Simulation summary

Within rev-vdW-DF2//r2SCAN+rVV10, the etch step (*Ge)GeCl3 + Cl(g) → *Ge• + GeCl4(g) (Cl• breaking the last Ge-Ge back bond) on Ge(111), with one H on each top Ge atom (1.25 nm² cell) (remark: not checked against measurements; its electronic state is in doubt; without the halogen atom's spin-orbit coupling) is found to have a net reaction energy including product desorption, relative to the separated reactants of -1.33 eV and an energy change from the separated reactants to the products as adsorbed, desorption not included of -1.62 eV.